{"formula": "Ni4As5Se3", "sg": "R3, rhombohedral", "xc": "r²SCAN", "D_calc [g/cm3]": 7.14, "E_hull (compound itself excluded from the hull) [meV/atom]": 12, "cohesive energy of the solid [eV/atom]": 3.68, "density of states at the Fermi level [per eV per atom]": 0.50}
{"formula": "potassium magnesium vanadate (KMgVO4)", "sg": "I-4, tetragonal", "xc": "HSE06", "calculated electronic band gap [eV]": 5.51}
{"formula": "CdPoO3", "sg": "R3c, rhombohedral", "xc": "HSE06", "calculated smallest valence-to-conduction band separation at the same k-point [eV]": 3.77}
{"formula": "YFeC", "sg": "P4/mmm", "xc": "r²SCAN", "volume [Å³/atom]": 15.8}